DFT results

Formula, System, Theory, Remark, Solute segregation energy to the energetically preferred site from a substitutional site in bulk CoSi (negative if bound) [eV]
Cl substituting for Co at the coincidence interface of B20 CoSi(001) with Ta-terminated WC-type TaN(0001), "1.54 nm² of interface per solute atom, surface cell ratio 8:21, relative rotation 0°, residual TaN strain -0.5% / -1.5%", r2SCAN, "not checked against measurements; an idealized interface, with no sites tried inside the TaN; the host has moments that may be an artifact; the interface was relaxed in a higher electronic state", -3.30